Simulation summary

According to r2SCAN+rVV10, Mg(H2PO4)2·2H2O (space group #14) has an average on-site force constant of Mg of 163 N/m, an average on-site force constant of H of 230 N/m, an average on-site force constant of P of 1068 N/m and an average on-site force constant of O of 448 N/m. At the r2SCAN+rVV10 level, dehydroxylated pyrophyllite (Al2Si4O11) shows an average on-site force constant of Al of 427 N/m, an average on-site force constant of Si of 773 N/m and an average on-site force constant of O of 391 N/m. At the DFT-r2SCAN level, Pt4SeS3 (space group #115) shows an average on-site force constant of Pt of 242 N/m, an average on-site force constant of Se of 266 N/m and an average on-site force constant of S of 258 N/m. At the DFT-r2SCAN level, lithium orthotantalate (space group #13) shows an average on-site force constant of Li of 54 N/m, an average on-site force constant of Ta of 597 N/m and an average on-site force constant of O of 222 N/m. At the DFT-r2SCAN level, Ba2CaCu2ZnO6 (space group #123) shows an average on-site force constant of Ba of 107 N/m, an average on-site force constant of Ca of 118 N/m, an average on-site force constant of Cu of 230 N/m, an average on-site force constant of Zn of 288 N/m and an average on-site force constant of O of 149 N/m. At the DFT-r2SCAN level, K2Li(NH2)3 (space group #84) shows an average on-site force constant of K of 43 N/m, an average on-site force constant of Li of 63 N/m, an average on-site force constant of N of 490 N/m and an average on-site force constant of H of 244 N/m. According to r2SCAN+rVV10, TaNiS5 (space group Cmcm) has an average on-site force constant of Ni of 233 N/m, an average on-site force constant of Ta of 329 N/m and an average on-site force constant of S of 135 N/m. At the DFT-r2SCAN level, ullmannite-type PdSbS (space group #198) shows an average on-site force constant of Pd of 127 N/m, an average on-site force constant of Sb of 152 N/m and an average on-site force constant of S of 104 N/m.